Relaxed structures from a DFT study of Ni on Ga's site at the P core of the 30° Shockley partial in GaP (F-43m)

They can include metastable forms and reference structures, such as a clean host or a free molecule. Learned potentials proposed many of the starting structures, and made any amorphous part.

The defect in the dipole's cell (Ga287NiP288, charge +1), relaxed in r2SCAN:
576
Lattice="20.6184 -18.908 0.9328 19.5518 18.908 -0.8187 0 0 15.4207" pbc="T T T"
P 12.012 9.02 -0.354
Ga 27.618 9.836 -0.266
P 16.512 5.87 -0.185
Ga 25.429 6.686 -0.191
P 18.731 9.023 -0.161
P 25.408 9.038 -0.194
Ga 14.253 9.802 -0.234
Ga 20.958 9.814 -0.152
P 14.283 12.176 -0.21
P 21.064 2.742 -0.063
Ga 23.273 3.535 -0.085
P 23.218 5.891 -0.139
Ga 18.742 6.661 -0.148
P 20.97 12.174 -0.12
Ga 16.526 12.959 -0.134
Ga 23.192 12.966 -0.142
P 16.589 15.327 -0.052
P 23.221 15.324 -0.07
Ga 18.837 16.129 -0.022
Ga 21.183 0.385 0.059
Ga 25.837 -2.757 0.241
Ga 12.51 -2.833 0.315
P 28.169 -6.683 0.389
P 30.425 -3.469 0.389
Ga 10.309 -6.037 0.456
Ga 30.408 -5.87 0.48
P 10.345 -3.731 0.469
P 8.07 -6.735 0.582
Ga 5.877 -2.775 0.699
Ga 32.698 -2.783 0.777
P 5.922 -0.405 0.834
Ga 3.772 0.421 0.927
P 32.963 -0.407 1.098
P 39.63 -0.408 1.061
Ga 37.432 0.403 1.112
P 4.054 2.771 1.152
Ga 6.326 3.539 1.217
P 6.382 5.9 1.315
Ga 33.22 3.647 1.395
Ga 30.981 0.642 1.503
P 33.21 5.979 1.462
Ga 8.648 6.624 1.477
P 10.974 2.657 1.587
P 30.992 2.923 1.592
P 13.152 5.867 1.642
Ga 28.756 6.732 1.623
P 28.746 9.074 1.643
Ga 10.893 9.828 1.55
P 9.198 -0.6 1.666
Ga 13.192 3.496 1.704
P 26.555 5.915 1.733
Ga 15.386 6.658 1.727
P 15.38 9.026 1.708
Ga 24.292 9.817 1.741
P 17.701 2.737 1.826
P 24.4 2.748 1.849
Ga 19.923 3.524 1.846
Ga 26.589 3.564 1.773
P 19.871 5.882 1.788
Ga 22.092 6.671 1.785
P 22.073 9.029 1.773
Ga 17.615 9.81 1.763
P 17.636 12.176 1.795
P 24.293 12.171 1.77
Ga 19.869 12.965 1.817
Ga 11.321 0.324 1.948
P 19.922 15.328 1.896
Ga 22.153 16.131 1.884
P 15.6 -0.413 1.997
P 22.34 -0.403 1.988
P 28.994 -0.387 1.978
Ga 17.819 0.382 1.973
Ga 24.548 0.393 1.964
P 18.012 -16.138 2.109
Ga 20.244 -15.341 2.082
P 20.242 -3.542 2.112
Ga 15.774 -2.763 2.138
Ga 22.463 -2.761 2.117
P 20.299 -12.981 2.16
Ga 15.883 -12.163 2.212
Ga 22.535 -12.197 2.171
P 15.873 -9.815 2.245
P 22.554 -9.833 2.201
Ga 24.792 -9.056 2.244
Ga 18.097 -9.036 2.202
P 18.073 -6.682 2.19
P 24.786 -6.688 2.222
Ga 20.296 -5.9 2.174
P 26.994 -3.535 2.21
Ga 13.617 -5.928 2.277
Ga 27.025 -5.91 2.292
P 13.582 -3.583 2.254
Ga 9.195 -2.881 2.326
Ga 29.237 -2.756 2.266
P 29.28 -9.891 2.383
Ga 11.417 -9.059 2.373
P 11.401 -6.716 2.404
P 31.53 -6.689 2.442
Ga 6.956 -5.954 2.521
Ga 33.781 -5.937 2.64
P 6.977 -3.608 2.575
P 33.828 -3.559 2.716
Ga 7.22 0.388 2.655
Ga 36.094 -2.784 2.81
P 2.734 -0.409 2.861
Ga 0.539 0.402 2.911
P 36.266 -0.409 3.01
Ga 34.095 0.456 3.069
P 7.493 2.71 3.132
P 34.248 2.805 3.309
Ga 9.788 3.415 3.447
P 9.775 5.812 3.445
Ga 32.105 6.733 3.418
Ga 29.846 3.653 3.548
P 29.876 5.982 3.542
Ga 12.011 6.639 3.547
P 12.014 9.026 3.505
Ga 14.254 9.812 3.623
Ga 27.628 9.844 3.583
P 14.277 12.187 3.648
P 14.341 2.73 3.684
P 27.695 2.785 3.717
Ga 16.573 3.519 3.739
P 16.52 5.881 3.673
P 23.22 5.893 3.712
Ga 18.75 6.666 3.71
Ga 25.431 6.693 3.664
P 18.736 9.029 3.694
P 25.413 9.045 3.659
Ga 20.963 9.817 3.705
P 20.979 12.18 3.735
Ga 16.521 12.963 3.721
Ga 23.205 12.972 3.713
P 21.063 2.743 3.783
Ga 23.271 3.537 3.766
P 16.572 15.331 3.803
P 23.259 15.335 3.784
Ga 18.817 16.128 3.832
P 18.987 -0.404 3.897
P 25.661 -0.407 3.923
Ga 14.469 0.378 3.922
Ga 21.194 0.387 3.89
Ga 27.836 0.444 3.878
P 21.332 -16.139 4.004
Ga 23.575 -15.344 4.018
Ga 19.114 -2.759 4.028
P 12.238 -0.425 4.04
Ga 16.93 -15.326 4.054
P 16.964 -12.969 4.129
P 23.641 -12.983 4.102
Ga 19.194 -12.186 4.095
P 19.203 -9.827 4.127
Ga 21.434 -9.046 4.125
P 21.418 -6.685 4.11
Ga 16.955 -5.905 4.119
Ga 23.649 -5.909 4.135
P 16.905 -3.55 4.06
P 23.6 -3.546 4.067
Ga 25.83 -2.767 4.105
Ga 25.887 -12.208 4.165
P 25.914 -9.839 4.186
Ga 14.763 -9.048 4.19
P 14.741 -6.701 4.189
P 28.168 -6.688 4.246
Ga 12.446 -2.77 4.157
P 12.544 -9.839 4.268
Ga 28.162 -9.074 4.286
Ga 10.263 -5.891 4.326
Ga 30.408 -5.884 4.341
P 10.225 -3.508 4.346
P 30.425 -3.483 4.266
P 8.063 -6.716 4.435
Ga 5.942 -2.788 4.548
Ga 32.696 -2.777 4.644
P 6.184 -0.422 4.652
Ga 3.943 0.395 4.756
P 39.559 -0.408 4.915
P 32.938 -0.398 4.971
Ga 37.362 0.407 4.972
P 4.089 2.758 4.996
Ga 6.352 3.526 5.056
P 6.393 5.894 5.159
Ga 33.209 3.645 5.279
P 33.205 5.979 5.336
Ga 8.649 6.641 5.336
Ga 10.895 9.836 5.409
Ga 30.961 0.644 5.457
P 10.942 2.663 5.491
P 30.98 2.927 5.475
P 13.148 5.865 5.508
Ga 28.749 6.739 5.489
P 28.744 9.079 5.494
Ga 13.191 3.492 5.583
Ga 26.573 3.569 5.649
P 19.881 5.887 5.644
P 26.548 5.919 5.588
Ga 15.387 6.658 5.585
Ga 22.1 6.673 5.64
P 15.38 9.027 5.561
P 22.076 9.03 5.629
Ga 17.616 9.811 5.617
Ga 24.294 9.815 5.597
P 17.638 12.177 5.645
P 24.292 12.168 5.63
P 17.724 2.744 5.685
P 24.385 2.748 5.703
Ga 19.941 3.529 5.703
Ga 19.87 12.967 5.668
P 19.924 15.33 5.739
Ga 22.156 16.136 5.725
P 15.674 -0.408 5.823
P 22.307 -0.407 5.838
Ga 17.874 0.388 5.81
Ga 24.505 0.392 5.824
Ga 20.23 -15.339 5.939
P 28.968 -0.395 5.85
P 17.995 -16.138 5.968
P 20.292 -12.98 6.016
Ga 22.527 -12.192 6.027
Ga 20.292 -5.902 6.032
P 20.235 -3.544 5.97
Ga 15.782 -2.762 5.977
Ga 22.454 -2.763 5.973
Ga 15.878 -12.164 6.078
P 15.87 -9.815 6.112
P 22.551 -9.831 6.056
Ga 24.789 -9.055 6.102
Ga 18.094 -9.038 6.061
P 18.069 -6.683 6.05
P 24.783 -6.689 6.079
Ga 13.62 -5.916 6.116
P 13.579 -3.562 6.067
P 26.986 -3.538 6.071
Ga 29.229 -2.762 6.14
Ga 11.194 0.362 6.06
P 29.281 -9.88 6.239
Ga 11.419 -9.066 6.198
P 11.409 -6.723 6.201
Ga 27.021 -5.913 6.15
P 31.531 -6.684 6.305
Ga 6.955 -5.963 6.387
Ga 9.169 -2.876 6.398
Ga 33.778 -5.92 6.501
P 6.958 -3.619 6.468
P 33.818 -3.542 6.589
Ga 36.086 -2.776 6.672
P 2.755 -0.401 6.65
Ga 0.552 0.403 6.712
Ga 7.094 0.407 6.7
P 36.233 -0.403 6.885
Ga 34.041 0.442 7.007
P 7.462 2.738 7.008
P 9.172 -0.586 7.091
P 34.235 2.798 7.185
Ga 9.765 3.451 7.342
P 9.765 5.838 7.306
Ga 32.089 6.755 7.288
Ga 29.844 3.653 7.446
P 29.865 5.989 7.401
Ga 12.009 6.651 7.409
P 12.015 9.034 7.362
Ga 27.622 9.838 7.439
P 14.372 2.737 7.544
P 16.531 5.893 7.529
Ga 25.429 6.688 7.527
P 18.738 9.033 7.549
P 25.41 9.04 7.516
Ga 14.257 9.815 7.477
P 14.284 12.188 7.497
P 21.065 2.743 7.646
P 27.686 2.783 7.57
Ga 16.593 3.534 7.594
Ga 23.273 3.536 7.631
P 23.219 5.892 7.571
Ga 18.759 6.673 7.565
Ga 20.964 9.817 7.56
P 20.971 12.177 7.59
Ga 16.529 12.966 7.573
Ga 23.193 12.964 7.57
P 16.59 15.331 7.65
P 23.218 15.322 7.64
Ga 27.794 0.435 7.733
Ga 18.837 16.132 7.683
P 21.337 -16.14 7.846
P 18.979 -0.399 7.768
P 25.62 -0.405 7.762
Ga 14.632 0.392 7.759
Ga 21.187 0.386 7.757
Ga 16.914 -15.333 7.917
Ga 23.581 -15.346 7.858
P 23.643 -12.985 7.947
P 16.891 -3.543 7.917
P 23.591 -3.549 7.92
Ga 19.105 -2.756 7.885
P 12.474 -0.428 7.894
P 16.963 -12.976 7.988
Ga 19.191 -12.19 7.953
Ga 25.891 -12.216 8.013
P 19.204 -9.831 7.982
P 25.915 -9.845 8.038
Ga 14.749 -9.027 8.049
Ga 21.433 -9.049 7.982
P 21.416 -6.689 7.965
Ga 16.946 -5.897 7.976
Ga 23.645 -5.911 7.991
Ga 12.504 -2.791 8.015
Ga 25.816 -2.763 7.962
P 12.526 -9.805 8.13
Ga 28.16 -9.068 8.143
P 14.722 -6.671 8.051
P 28.166 -6.685 8.103
P 30.428 -3.474 8.129
Ga 10.321 -6.042 8.174
Ga 30.407 -5.87 8.2
P 10.355 -3.732 8.19
P 8.075 -6.732 8.288
Ga 5.874 -2.785 8.411
Ga 32.696 -2.713 8.521
P 5.916 -0.411 8.547
Ga 3.766 0.423 8.636
P 39.625 -0.405 8.754
Ga 37.423 0.401 8.803
P 32.847 -0.352 8.893
P 4.055 2.772 8.856
Ga 6.328 3.538 8.925
P 6.382 5.902 9.022
Ga 33.161 3.626 9.147
P 33.201 5.968 9.186
Ga 8.639 6.651 9.201
P 10.977 2.698 9.33
P 30.951 2.898 9.332
Ga 28.745 6.761 9.342
Ga 10.894 9.838 9.267
P 9.241 -0.583 9.36
Ga 13.206 3.518 9.433
P 13.159 5.884 9.36
P 26.553 5.918 9.448
Ga 15.394 6.669 9.441
P 15.385 9.035 9.417
P 28.743 9.1 9.354
P 17.723 2.747 9.548
Ga 26.592 3.561 9.518
P 19.882 5.891 9.503
Ga 22.101 6.677 9.499
P 22.08 9.035 9.486
Ga 17.619 9.817 9.473
Ga 24.299 9.824 9.454
P 17.639 12.181 9.503
P 24.3 12.179 9.481
Ga 19.872 12.97 9.528
P 28.881 -0.396 9.643
P 24.396 2.751 9.565
Ga 19.941 3.532 9.564
P 19.925 15.332 9.604
Ga 22.157 16.134 9.596
P 15.678 -0.4 9.727
P 22.314 -0.405 9.699
Ga 17.877 0.393 9.698
Ga 24.511 0.393 9.684
P 18.008 -16.141 9.817
Ga 20.238 -15.343 9.789
P 20.236 -3.545 9.822
Ga 15.784 -2.753 9.846
Ga 22.454 -2.763 9.829
Ga 11.346 0.39 9.801
P 20.297 -12.983 9.869
Ga 15.87 -12.169 9.929
Ga 22.532 -12.199 9.881
P 22.551 -9.837 9.911
Ga 18.094 -9.039 9.913
P 18.071 -6.685 9.899
P 24.777 -6.694 9.933
Ga 20.293 -5.903 9.885
P 26.97 -3.546 9.923
Ga 30.932 0.637 9.943
P 15.871 -9.819 9.956
Ga 24.787 -9.059 9.955
Ga 13.612 -5.88 9.994
Ga 27.012 -5.913 10.004
P 13.57 -3.517 9.975
Ga 9.206 -2.867 10.045
Ga 29.196 -2.727 9.972
P 29.278 -9.873 10.096
Ga 11.42 -9.045 10.092
P 11.407 -6.699 10.126
P 31.535 -6.682 10.158
Ga 6.965 -5.945 10.232
Ga 33.786 -5.925 10.349
P 6.987 -3.598 10.287
P 33.842 -3.555 10.425
Ga 7.226 0.394 10.359
Ga 36.109 -2.782 10.52
P 2.739 -0.406 10.57
Ga 0.543 0.403 10.611
P 36.331 -0.419 10.714
Ga 34.148 0.377 10.789
P 7.491 2.717 10.832
P 34.25 2.762 11.018
Ga 32.096 6.744 11.133
Ga 9.78 3.434 11.204
P 9.764 5.83 11.152
P 12.014 9.025 11.218
Ga 29.877 3.714 11.269
P 29.859 6.032 11.257
Ga 12.002 6.639 11.266
Ga 14.254 9.808 11.334
Ga 27.632 9.866 11.3
P 14.35 2.734 11.397
P 27.726 2.765 11.426
P 16.523 5.886 11.385
P 23.226 5.899 11.427
Ga 18.752 6.672 11.423
Ga 25.437 6.701 11.38
P 18.739 9.034 11.405
P 25.42 9.057 11.372
Ga 20.967 9.823 11.416
P 14.282 12.181 11.353
P 20.984 12.186 11.446
Ga 16.523 12.96 11.433
Ga 23.211 12.98 11.426
P 21.072 2.746 11.504
Ga 16.575 3.527 11.455
Ga 23.278 3.54 11.486
P 16.582 15.325 11.513
P 23.27 15.343 11.496
Ga 18.824 16.126 11.543
P 19.01 -0.402 11.628
P 25.611 -0.406 11.639
Ga 14.493 0.38 11.617
Ga 21.21 0.39 11.62
Ga 27.797 0.386 11.582
P 21.333 -16.138 11.709
Ga 23.575 -15.343 11.725
Ga 19.117 -2.758 11.741
Ga 16.91 -15.337 11.761
P 16.966 -12.977 11.837
P 23.642 -12.982 11.81
Ga 19.192 -12.19 11.805
P 19.203 -9.83 11.837
Ga 21.432 -9.049 11.836
P 21.414 -6.689 11.821
Ga 16.96 -5.901 11.829
Ga 23.644 -5.912 11.846
P 23.589 -3.551 11.778
P 16.909 -3.549 11.77
Ga 25.812 -2.761 11.815
Ga 25.888 -12.205 11.874
P 25.916 -9.836 11.895
Ga 14.764 -9.037 11.894
P 14.744 -6.69 11.889
Ga 12.453 -2.662 11.907
P 12.259 -0.292 11.91
P 12.548 -9.828 11.981
Ga 28.162 -9.061 12
P 28.172 -6.676 11.955
Ga 30.411 -5.852 12.045
Ga 10.272 -5.849 12.044
P 30.441 -3.453 11.958
P 8.074 -6.69 12.15
P 10.245 -3.459 12.066
Ga 5.956 -2.774 12.266
Ga 32.733 -2.747 12.353
P 6.206 -0.411 12.369
Ga 31.014 0.633 12.444
Ga 3.956 0.396 12.468
P 39.592 -0.412 12.626
P 33.065 -0.414 12.731
Ga 37.406 0.404 12.674
P 4.084 2.76 12.705
Ga 6.346 3.525 12.761
P 6.393 5.895 12.866
Ga 33.194 3.633 12.964
P 33.214 5.973 13.035
Ga 8.648 6.645 13.049
P 10.843 2.462 13.135
P 30.999 2.88 13.136
Ga 10.893 9.839 13.118
P 13.114 5.802 13.212
Ga 28.746 6.758 13.201
P 28.743 9.095 13.212
Ga 13.081 3.393 13.268
Ga 26.597 3.559 13.333
P 26.554 5.916 13.3
Ga 15.356 6.624 13.294
P 15.368 9.003 13.272
P 22.082 9.038 13.34
Ga 17.606 9.799 13.328
Ga 24.302 9.832 13.308
P 24.309 12.19 13.342
P 17.721 2.742 13.398
P 24.4 2.75 13.42
Ga 19.938 3.531 13.416
P 19.881 5.89 13.356
Ga 22.101 6.679 13.351
P 17.634 12.168 13.358
Ga 19.868 12.964 13.38
Ga 22.158 16.136 13.437
P 15.681 -0.413 13.529
P 29.083 -0.34 13.482
Ga 17.873 0.387 13.53
P 19.925 15.328 13.453
Ga 20.235 -15.338 13.646
P 22.318 -0.404 13.574
Ga 24.518 0.393 13.554
P 18.005 -16.138 13.67
P 20.297 -12.979 13.724
Ga 22.531 -12.191 13.737
Ga 20.294 -5.901 13.744
P 20.238 -3.543 13.685
Ga 15.782 -2.764 13.686
Ga 22.457 -2.762 13.688
Ga 15.879 -12.164 13.778
P 15.874 -9.814 13.814
P 22.553 -9.829 13.766
Ga 24.792 -9.051 13.812
Ga 18.097 -9.036 13.77
P 18.072 -6.681 13.761
P 24.788 -6.684 13.788
Ga 13.623 -5.915 13.816
P 13.584 -3.569 13.772
P 26.998 -3.526 13.769
Ga 29.23 -2.691 13.803
Ni 11.136 0.308 13.766
Ga 11.419 -9.054 13.906
P 11.41 -6.713 13.91
Ga 27.026 -5.898 13.855
P 29.28 -9.877 13.951
P 31.533 -6.68 14.007
Ga 6.976 -5.922 14.103
Ga 9.219 -2.748 14.111
Ga 33.786 -5.937 14.208
P 7.004 -3.566 14.186
P 33.842 -3.567 14.285
Ga 36.105 -2.781 14.383
P 2.761 -0.4 14.364
Ga 0.559 0.404 14.431
Ga 7.147 0.41 14.424
P 36.316 -0.414 14.601
Ga 34.146 0.436 14.641
P 7.44 2.748 14.719
P 9.295 -0.434 14.817
P 34.26 2.793 14.866
Ga 9.763 3.387 14.979
P 9.765 5.8 15.001
Ga 32.097 6.757 14.975
Ga 29.879 3.64 15.06
P 29.879 5.98 15.1
Ga 11.997 6.631 15.106
P 14.325 2.694 15.229
P 27.717 2.787 15.272
Ga 16.549 3.506 15.292
P 12.353 -0.532 15.427
Ga 14.515 0.335 15.415
Ga 27.892 0.44 15.368
P 18.972 -0.401 15.49
P 25.697 -0.397 15.479
P 21.338 -16.139 15.559
Ga 16.93 -15.328 15.618
Ga 23.583 -15.346 15.571
P 16.891 -3.543 15.63
P 23.608 -3.542 15.632
Ga 19.104 -2.757 15.598
P 16.971 -12.971 15.692
P 23.644 -12.984 15.658
Ga 19.198 -12.186 15.662
Ga 25.893 -12.218 15.722
P 19.208 -9.827 15.693
P 25.917 -9.845 15.749
Ga 14.755 -9.034 15.75
Ga 21.437 -9.044 15.692
P 14.728 -6.684 15.749
P 21.423 -6.684 15.676
Ga 16.947 -5.898 15.687
Ga 23.654 -5.905 15.7
P 12.529 -9.805 15.833
Ga 28.162 -9.07 15.854
